Simulation summary

MgYPd4Sn2 in R-3m, (11-20) surface, 9.2 Å film
functional: HSE06
remark: doubtful
average DOS within approximately ±0.2 eV of the Fermi level: 0.378 states/eV per atom

Co2AgCu in I4/mmm, No. 139
functional: HSE06
remark: doubtful: the cells may be in different spin or electronic states, so their differences needn't come from the stated change
maximum site-projected spin moment: 2.217 μ_B